DFT results

A (001) film of Ce2S3 (about 8 Å thick, with Te for the outermost S) was studied in DFT-PBEsol, where its E_vac − EF equals 4.02 eV.
intermetallic Hf6Co4Cu5Au (Amm2, orthorhombic) was studied in r²SCAN+rVV10, where its DOS within ~0.4 eV of EF equals 0.678 states/eV per atom.
Within vdW-DF-cx, Lu substituting for Sc (next to 4 Cu, 7 Ga and 4 Sc) in Sc3Cu2Ga3 (Cmcm) (1 in 18) is found to have a DOS within ~0.4 eV of EF of 0.656 states/eV per atom.
The (311) facet of purple plague (AuAl2) (Fm-3m, cubic) (5.4 Å thin film) was studied in DFT-HSE06 (remark: doubtful: it includes the strain energy of another functional's geometry), where its surface energy σ equals 1.53 J/m2.
The (11-20) surface of CaLaPd2As2 (P-3m1) (8.6 Å film) was studied in vdW-DF3-opt1, where its E_vac − EF equals 4.29 eV.
Within DFT (LDA), the (001) facet of titanium zinc oxide Ti2ZnO (Cmcm, orthorhombic) (10.3 Å thin film) is found to have a DOS within ~0.2 eV of EF of 0.713 states/eV per atom.
Lu replacing Ag (LuAg) in chalcopyrite AgInSe2 (I-42d, tetragonal) (1/8 substitution) was studied in SevenNet-l3i5 (machine-learned potential), where its substitution energy equals -2.38 eV.
intermetallic CrRu3 (100) (Pmmn, orthorhombic) (8.4 Å thin film) was studied in DFT-HSE06, where its DOS within ~0.2 eV of EF equals 0.673 states/eV per atom.
Within WC, In substituting for Zr in ZrO2 (Pca21) (1 in 8) is found to have a total magnetic moment per cell of 0.998 Bohr magnetons.
V6Pb2O (P-3m1) was studied in DFT-PBEsol, where its formation enthalpy equals -0.32 eV atom⁻¹.
Within DFT-PBEsol, Au replacing Cu (AuCu) (site 3 of 4) in intermetallic MgY3Cu8 (Cm, monoclinic) (1/24 substitution) is found to have a substitution energy of -0.87 eV.
Within DFT-r2SCAN, neutral In on the Zn site (InZn) (site 3 of 3) in intermetallic Zn12In (C2/m, monoclinic) (In-rich limit, 26-atom supercell) is found to have a formation energy of 0.28 eV.